Rb5Cd2Tl11 in Amm2, no. 38 | r2SCAN | ρ 7.28 g/cm³ | signed distance to the hull of all other phases (positive above) -18 meV per atom | cohesive energy per atom 1.76 eV per atom | density of states at the Fermi level 0.25 per eV per atom